Computed values

NaLaZrO4 (P4/nmm, no. 129); DFT-HSE06; calculated band gap 4.94 eV